{"formula": "LiNbOsPb", "sg": "F-43m, no. 216", "xc": "r2SCAN", "calculated min. direct gap [eV]": 1.476}
{"formula": "SrRu2As2", "sg": "I4/mmm, no. 139", "xc": "SCAN", "remark": "doubtful: it includes the strain energy of another functional's geometry", "formation energy from the elements [eV atom⁻¹]": -0.80}